Calculated properties

formula  symmetry  system  method  result
Gd12Al16Si3O48  R3  -  r²SCAN  density 5.93 g/cm³; formation energy with respect to competing phases 31 meV atom⁻¹; cohesion energy 6.71 eV atom⁻¹
ZnYAsS  P3m1  hydrogen interstitial (H$_{i}$)  r²SCAN, against HSE06's band edges  E$_{C}$ − E$_{D}$ 0.85 eV; E$_{A}$ − E$_{V}$ 0.80 eV; deepest defect transition level, from the nearer of the VBM and CBM 0.80 eV; formation energy of H_i⁺ at the VBM 0.91 eV
titanium niobium nitride Ti$_{3}$Nb$_{2}$N$_{6}$  Cmmm  -  r²SCAN  magnetization M 0.0 μ_B/atom
tantalum telluride Ta$_{2}$Te$_{3}$  P6$_{3}$/mmc  -  r²SCAN+rVV10  bulk elastic modulus 49 GPa
hafnium tantalum nitride Hf$_{5}$TaN$_{6}$  C2/m  -  r²SCAN  elongation of the equilibrium crystal shape 1.01; flatness of the crystal's equilibrium form 1; ⟨γ⟩_Wulff 1.57 J/m²; formation energy E$_{f}$ of 5 nm NPs -1.571 eV atom⁻¹
ScZrRu2  Fm-3m  -  r²SCAN  modulus of elasticity in shear 83 GPa; modulus of elasticity in tension 215 GPa
strontium indium sulfide SrIn$_{2}$S$_{4}$  Fddd  -  r²SCAN  magnetization M 0.0 μ_B/atom
Gd$_{2}$NH  R$\bar{3}$m  -  r²SCAN  E$_{f}$ -1.1 eV atom⁻¹
galaxite (Al$_{2}$MnO$_{4}$)  -  -  r²SCAN+U  volume per atom 10 Å³ per atom
bismuth scandium tin oxide BiScSnO$_{6}$  Pnc2  -  r²SCAN+rVV10  bulk elastic modulus 170 GPa
tantalum indium boride Ta$_{3}$InB$_{3}$  Cmcm  -  r²SCAN  volume per atom 13 Å³ per atom
tantalum molybdenum antimonide TaMo$_{2}$Sb  P4/nmm  -  r²SCAN  calculated E$_{gap}$ 0.0 eV
NaSr2BiTe  P4/nmm  -  HSE  calculated smallest direct gap 1.09 eV; calculated E$_{gap}$ with SO coupling 0.48 eV
Na2BiTaO6  P21/c  -  r²SCAN+rVV10  volume per atom 12 Å³ per atom
cesium lanthanum tin telluride CsLa$_{3}$SnTe$_{3}$  R3m  -  r²SCAN  magnetization M 0.0 μ_B/atom
scandium titanium carbide Sc$_{3}$Ti$_{3}$C$_{5}$  Cm  -  r²SCAN  E$_{f}$ -0.8 eV atom⁻¹